Calculated properties

Within r²SCAN, AgZn2 (#140) is found to have a density of states within about 0.2 eV of the Fermi level of 0.271 states/eV per atom.
Ir3Pt (#187) was studied in LDA, where its density of states within about 0.2 eV of the Fermi level equals 1.324 states/eV per atom and its mean Fermi velocity equals 4.332 10⁵ m/s.
fcc calcium metal (#225) was studied in PBE, where its density of states within about 0.2 eV of the Fermi level equals 1.276 states/eV per atom, its mean Fermi velocity equals 3.663 10⁵ m/s, its Drude plasma energy (mean over directions) equals 4.154 eV and its resistivity times mean free path, ρλ (mean over directions) equals 11.86 10⁻¹⁶ Ω m².
Within r²SCAN, Ag3Al (#225) is found to have a density of states within about 0.2 eV of the Fermi level of 0.257 states/eV per atom and a mean Fermi velocity of 13.87 10⁵ m/s.
LaAl6 (#221) was studied in LDA, where its density of states within about 0.2 eV of the Fermi level equals 0.465 states/eV per atom.
Measurements on Be (P63/mmc) at ambient pressure find a shear modulus of 145 GPa (298 K), a Young's modulus of 303 GPa (fiber) and a C12 of 26.7 GPa (single crystal, 298 K, adiabatic). Measurements on Be (hcp, P63/mmc) at ambient pressure find a C11 of 292.3 GPa (single crystal) and a C13 of 14 GPa (single crystal, 298 K). Be (beryllium) (#194) (under 3 GPa) was studied in PBEsol, where its density of states within about 0.2 eV of the Fermi level equals 0.058 states/eV per atom, its shear modulus (Hill average) equals 165.2 GPa, its Young's modulus (Hill average) equals 351.4 GPa, its elastic constant C11 equals 336.6 GPa, its elastic constant C12 equals 37.90 GPa and its elastic constant C13 equals 13.99 GPa.
Within r²SCAN, Ru2CuNi (#156) is found to have a density of states within about 0.2 eV of the Fermi level of 1.035 states/eV per atom, a mean Fermi velocity of 3.258 10⁵ m/s, a Drude plasma energy (mean over directions) of 5.583 eV, a Drude plasma energy (in the basal plane) of 5.842 eV, a Drude plasma energy (along c) of 5.026 eV and a resistivity times mean free path, ρλ (mean over directions) of 7.290 10⁻¹⁶ Ω m².
TaV2 Laves phase (#227) (under 4 GPa) was studied in PBE, where its density of states within about 0.2 eV of the Fermi level equals 1.340 states/eV per atom.
AlB2-type zirconium boride was studied in BLYP, where its density of states within about 0.2 eV of the Fermi level equals 0.107 states/eV per atom.
As measured, Zn (P63/mmc) has a plasma energy of 10 eV. hcp zinc metal (#194) was studied in PBE, where its density of states within about 0.2 eV of the Fermi level equals 0.194 states/eV per atom, its Drude plasma energy (mean over directions) equals 9.022 eV, its Drude plasma energy (in the basal plane) equals 8.511 eV, its Drude plasma energy (along c) equals 9.966 eV, its resistivity times mean free path, ρλ (mean over directions) equals 9.521 10⁻¹⁶ Ω m² and its resistivity times mean free path, ρλ (in the basal plane) equals 10.33 10⁻¹⁶ Ω m².
ZrIn (#129) (lattice fixed to that of ZrAg) was studied in LDA, where its density of states within about 0.2 eV of the Fermi level equals 1.126 states/eV per atom and its mean Fermi velocity equals 3.175 10⁵ m/s.
Within r²SCAN, tetragonal caesium superoxide (ε_biax = +3% in the (110) plane) is found to have a density of states within about 0.2 eV of the Fermi level of 2.274 states/eV per atom, a mean Fermi velocity of 0.818 10⁵ m/s, a Drude plasma energy (mean over directions) of 1.643 eV, a resistivity times mean free path, ρλ (mean over directions) of 14.90 10⁻¹⁶ Ω m², an energy relative to the unstrained cell of 7.330 meV/atom and a mean in-plane stress, positive in tension of 1.394 GPa.
LaCu2 (#191) (ε_[0001] = +2.4%, uniaxial) was studied in r²SCAN, where its density of states within about 0.2 eV of the Fermi level equals 0.594 states/eV per atom, its mean Fermi velocity equals 5.600 10⁵ m/s, its Drude plasma energy (mean over directions) equals 5.205 eV, its Drude plasma energy (in the basal plane) equals 5.598 eV, its Drude plasma energy (along c) equals 4.312 eV and its resistivity times mean free path, ρλ (mean over directions) equals 11.47 10⁻¹⁶ Ω m².
AuIn2 (#225) (+1% strain along [001], no Poisson relaxation) was studied in r²SCAN, where its density of states within about 0.2 eV of the Fermi level equals 0.333 states/eV per atom, its mean Fermi velocity equals 12.07 10⁵ m/s, its energy relative to the unstrained cell equals 0.438 meV/atom and its uniaxial stress, positive in tension equals 0.754 GPa.
Within PBE, TiB2 (titanium diboride) (#191) (lattice fixed to that of ZrB2) is found to have a density of states within about 0.2 eV of the Fermi level of 0.157 states/eV per atom and a mean Fermi velocity of 4.382 10⁵ m/s.
CuAl (#194) (lattice fixed to that of AgAl) was studied in LDA, where its density of states within about 0.2 eV of the Fermi level equals 0.358 states/eV per atom and its mean Fermi velocity equals 7.860 10⁵ m/s.
Within r²SCAN, TiCoCuAl (#99) is found to have a density of states within about 0.2 eV of the Fermi level of 0.634 states/eV per atom, a mean Fermi velocity of 3.024 10⁵ m/s, a Drude plasma energy (mean over directions) of 4.121 eV, a Drude plasma energy (in the basal plane) of 4.420 eV, a Drude plasma energy (along c) of 3.446 eV and a resistivity times mean free path, ρλ (mean over directions) of 11.88 10⁻¹⁶ Ω m².
Within r²SCAN, fluorite-type niobium dihydride (ε_[001] = -1.2%, uniaxial) is found to have a density of states within about 0.2 eV of the Fermi level of 0.318 states/eV per atom, a mean Fermi velocity of 5.643 10⁵ m/s, a Drude plasma energy (mean over directions) of 6.097 eV, a Drude plasma energy (in the basal plane) of 6.174 eV, a Drude plasma energy (along c) of 5.938 eV and a resistivity times mean free path, ρλ (mean over directions) of 8.088 10⁻¹⁶ Ω m².
PtAl2 (platinum dialuminide) (#225) (lattice fixed to that of PtSn2) was studied in PBEsol, where its density of states within about 0.2 eV of the Fermi level equals 0.466 states/eV per atom and its mean Fermi velocity equals 9.111 10⁵ m/s.
Within PBEsol, Ni3CdN (#221) ((001) in-plane biaxial strain of +3%, no out-of-plane cell relaxation) is found to have a density of states within about 0.2 eV of the Fermi level of 0.709 states/eV per atom, a Drude plasma energy (mean over directions) of 3.210 eV, a Drude plasma energy (in the basal plane) of 3.155 eV, a Drude plasma energy (along c) of 3.317 eV, a resistivity times mean free path, ρλ (mean over directions) of 14.39 10⁻¹⁶ Ω m² and a resistivity times mean free path, ρλ (in the basal plane) of 15.19 10⁻¹⁶ Ω m².
TiNbMoAl5 (P4/mmm) was studied in revTPSS, where its density of states within about 0.2 eV of the Fermi level equals 0.553 states/eV per atom.
L12 Ag3Au (Pm-3m) was studied in WC (remark: doubtful), where its density of states within about 0.2 eV of the Fermi level equals 0.314 states/eV per atom and its mean Fermi velocity equals 10.27 10⁵ m/s.
TaNbN2 (#187) was studied in PBE (remark: doubtful), where its density of states within about 0.2 eV of the Fermi level equals 0.074 states/eV per atom.
LiGa3 (Pm-3m) (on the lattice of ScGa3) was studied in LDA, where its density of states within about 0.2 eV of the Fermi level equals 0.359 states/eV per atom and its mean Fermi velocity equals 12.07 10⁵ m/s.
Within r²SCAN, GeP3 (germanium triphosphide) (#166) is found to have a density of states within about 0.2 eV of the Fermi level of 0.211 states/eV per atom.
Within PBE, hexagonal nickel(II) selenide (#194) is found to have a density of states within about 0.2 eV of the Fermi level of 0.665 states/eV per atom and a mean Fermi velocity of 3.972 10⁵ m/s.
CaRh2P2 (#139) was studied in PBEsol, where its density of states within about 0.2 eV of the Fermi level equals 0.568 states/eV per atom, its shear modulus (Hill average) equals 79.98 GPa, its Young's modulus (Hill average) equals 203.9 GPa, its elastic constant C11 equals 240.6 GPa, its elastic constant C12 equals 93.74 GPa and its elastic constant C13 equals 108.2 GPa.
Within PBE, RuMo3N4 (#187) is found to have a density of states within about 0.2 eV of the Fermi level of 0.535 states/eV per atom.
Within r²SCAN, NaCl-type hafnium monocarbide (under 4 GPa) is found to have a density of states within about 0.2 eV of the Fermi level of 0.120 states/eV per atom.
TiWRuC (P63mc) was studied in PBEsol, where its density of states within about 0.2 eV of the Fermi level equals 0.642 states/eV per atom, its shear modulus (Hill average) equals 91.64 GPa, its Young's modulus (Hill average) equals 247.0 GPa, its elastic constant C11 equals 434.7 GPa, its elastic constant C12 equals 201.9 GPa and its elastic constant C13 equals 163.2 GPa.
Within PBEsol, Heusler TiRu2Al (#225) is found to have a density of states within about 0.2 eV of the Fermi level of 0.879 states/eV per atom, a mean Fermi velocity of 3.428 10⁵ m/s, a Drude plasma energy (mean over directions) of 4.923 eV and a resistivity times mean free path, ρλ (mean over directions) of 8.028 10⁻¹⁶ Ω m².
Within LDA, gamma-CuTi-type ZrAg is found to have a density of states within about 0.2 eV of the Fermi level of 0.545 states/eV per atom and a mean Fermi velocity of 5.147 10⁵ m/s.